| formula | symmetry | system | functional | remark | result |
|---|---|---|---|---|---|
| BeGaAlTe₄ | I4̄ | -0.8% equibiaxial strain in (001) | WC | - | theoretical smallest direct gap 1.698 eV |
| Rb2PdSe2 | Immm | - | r²SCAN | without LO-TO splitting | top optical phonon 229 cm-1 |
| CdHgMg₄S₆ | P3m1 | - | HSE06 | - | lowest optical phonon at the zone centre (negative if imaginary) 28.76 cm⁻¹ |
| zirconium disulfide (ZrS₂) | P6₃mc | (0001) plane strained biaxially by -4.5%, remaining dimensions unchanged | rev-vdW-DF2 | - | energy relative to the unstrained cell 50.66 meV/atom; mean in-plane stress, positive in tension -8.656 GPa |
| NbWSSe₃ | P3m1 | - | rVV10 | without LO-TO splitting | top optical phonon 362 cm-1 |
| SiGeN2O | P1 | +0.75% biaxial strain in the (001) plane | HSE06 | - | lowest optical phonon at the zone centre (negative if imaginary) 151.9 cm⁻¹ |
| AuCu5Sn2 | I4/mmm | - | PBEsol | without LO-TO splitting | top optical phonon 213 cm-1 |
| TaNb₃PN₃ | Cm | - | PET-OMAD-S (machine-learned potential) | - | bulk modulus 266 GPa |